TaSnNiO₆ (P4₂nm, No. 102) | r2SCAN+U | μ_Ni 1.14 Bohr magnetons